Formula & System & Functional & Remark & Result \\
\hline
clean Cu(111) surface & reaction [C8H17O3P]H* + HfCl4 → [C8H17O3P]HfCl3* + HCl at a full inhibitor layer of octylphosphonic acid (bound by OctPO3H2 → PC8H18O3* + ½ H2; 5.4 per nm²), less one molecule per cell,, 1.48 nm² supercell, gas pressure 10 Pa & transition-state theory on optB88-vdW//r2SCAN+rVV10 & not checked against measurements; from a constrained structure, not a true saddle; the reference layer relaxed to a lower form; the separated products may be too high; the top may be a constrained point on the way into the layer; with estimated vibrations & log10 of the net rate per site in s⁻¹, ignoring competing reactions (150 °C) -11.2; log10 of the net rate per site in s⁻¹, ignoring competing reactions (250 °C) -8.7; log10 of the net rate per site in s⁻¹, ignoring competing reactions (350 °C) -7.1 \\
bare TiN(100) & reaction Ru(tmm)(CO)3 → Ru(tmm)(CO)2* + CO* (Ru(tmm)(CO)3 = tricarbonyl(trimethylenemethane)ruthenium) at a full inhibitor layer of methanesulfonic acid (bound by MeSO3H → CH3SO3* + ½ H2; 5.6 per nm²), less one molecule per cell,, 1.78 nm² cell, gas at 10 Pa & transition-state theory on optB88-vdW//r2SCAN+rVV10 & not checked against measurements; its electronic state is in doubt; the product can fall back, so it assumes a further step that takes 1 s; with estimated vibrations & log10 of the net rate per site in s⁻¹, ignoring competing reactions (150 °C) -13.6; log10 of the net rate per site in s⁻¹, ignoring competing reactions (250 °C) -13.6; log10 of the net rate per site in s⁻¹, ignoring competing reactions (350 °C) -13.6 \\
bare W(110) & reaction [C4H9S]* + ZrCp(NMe2)3 → NMe2* + [C4H9S]Zr(C5H5)(NMe2)2 (ZrCp(NMe2)3 = (cyclopentadienyl)tris(dimethylamido)zirconium) at a full inhibitor layer of butanethiol (bound by BuSH → C4H9S* + ½ H2; 6.1 per nm²), less one molecule per cell,, 1.48 nm² cell, gas at 10 Pa & transition-state theory on rev-vdW-DF2//r2SCAN+rVV10 & not checked against measurements; from a constrained structure, not a true saddle; the final products' energy is unknown; the reference layer relaxed to a lower form; with estimated vibrations & log10 of the net rate per site in s⁻¹, ignoring competing reactions (150 °C) -80.1; log10 of the net rate per site in s⁻¹, ignoring competing reactions (250 °C) -66.1; log10 of the net rate per site in s⁻¹, ignoring competing reactions (350 °C) -56.7 \\
clean Ru(0001) surface & reaction [C2H3O2]* + HfCp2Me2 → Me* + [C2H3O2]Hf(C5H5)2Me* (HfCp2Me2 = bis(cyclopentadienyl)dimethylhafnium) at a full inhibitor layer of acetic acid (bound by AcOH → C2H3O2* + ½ H2; 7.6 per nm²), 1.57 nm² supercell, gas pressure 10 Pa & transition-state theory on r2SCAN+rVV10 & not checked against measurements; from a constrained structure, not a true saddle; the final products' energy is unknown; with estimated vibrations & log10 of the net rate per site in s⁻¹, ignoring competing reactions (150 °C) -51.3; log10 of the net rate per site in s⁻¹, ignoring competing reactions (250 °C) -42.2; log10 of the net rate per site in s⁻¹, ignoring competing reactions (350 °C) -35.9 \\
amorphous SiO$_2$ with 4.1 OH per 100 Å² of surface & reaction [C6H5O3P]H* + Ru(EtCp)2 → [C6H5O3P]Ru(EtCp)* + EtCpH (Ru(EtCp)2 = bis(ethylcyclopentadienyl)ruthenium) at a full inhibitor layer of phenylphosphonic acid (bound by PhPO3H2 + OH* → PC6H6O3* + H2O; 3.4 per nm²), less one molecule per cell,, 1.45 nm² supercell, gas pressure 10 Pa & transition-state theory on optB88-vdW//r2SCAN+rVV10 & not checked against measurements; an unconfirmed saddle; one patch of a glass that a learned potential made; the separated products may be too high; the slab has a lower form; with estimated vibrations & log10 of the net rate per site in s⁻¹, ignoring competing reactions (150 °C) -19.3; log10 of the net rate per site in s⁻¹, ignoring competing reactions (250 °C) -16.3; log10 of the net rate per site in s⁻¹, ignoring competing reactions (350 °C) -14.2 \\
amorphous HfO$_2$ with 6.7 OH per 100 Å² of surface & reaction Hf(NEtMe)4 → Hf(NEtMe)3* + NEtMe* (Hf(NEtMe)4 = tetrakis(ethylmethylamido)hafnium), 1.19 nm² supercell, gas pressure 10 Pa & transition-state theory on HSE06-D3(BJ)//r2SCAN+rVV10 & r2SCAN+rVV10 missed its lab check on sticking probabilities; crowded by its periodic images; includes a rearrangement of the surface; one patch of a glass that a learned potential made; the product can fall back, so it assumes a further step that takes 1 s; with estimated vibrations & log10 of the net rate per site in s⁻¹, ignoring competing reactions (150 °C) -14.5; log10 of the net rate per site in s⁻¹, ignoring competing reactions (250 °C) -11.9; log10 of the net rate per site in s⁻¹, ignoring competing reactions (350 °C) -12.0; log10 of the net rate per site in s⁻¹, ignoring competing reactions (450 °C) -13.2 \\
bare amorphous Al$_2$O$_3$ substrate & reaction HfCl4 → HfCl3* + Cl* at a full inhibitor layer of aniline (bound by aniline → C6H6N* + H*; 2.7 per nm²), less one molecule per cell,, 1.11 nm² supercell, gas pressure 10 Pa & transition-state theory on HSE06-D3(BJ)//r2SCAN+rVV10 & not checked against measurements; one patch of a glass that a learned potential made; the product can fall back, so it assumes a further step that takes 1 s; with estimated vibrations & log10 of the net rate per site in s⁻¹, ignoring competing reactions (150 °C) -0.1; log10 of the net rate per site in s⁻¹, ignoring competing reactions (250 °C) 0.1; log10 of the net rate per site in s⁻¹, ignoring competing reactions (350 °C) 0.1 \\
Si(100)-2×1 fully covered by H–Si–Si–NH$_2$ dimers with the same orientation along the row & reaction N-H* + MoCl5 → N-MoCl4* + HCl, 1.18 nm² supercell, gas pressure 10 Pa & transition-state theory on HSE06-D3(BJ)//r2SCAN+rVV10 & r2SCAN+rVV10 missed its lab check on sticking probabilities; a higher saddle may lie on the way; includes a rearrangement of the surface; its electronic state is in doubt; other bonds change too; the adsorbed by-product has given its proton to another atom; the adsorbed molecule has a nearly broken bond; the saddle covers only part of the step; the saddle may be that of another motion & log10 of the net rate per site in s⁻¹, ignoring competing reactions (150 °C) -9.7; log10 of the net rate per site in s⁻¹, ignoring competing reactions (250 °C) -4.9; log10 of the net rate per site in s⁻¹, ignoring competing reactions (350 °C) -1.7; log10 of the net rate per site in s⁻¹, ignoring competing reactions (450 °C) 0.4 \\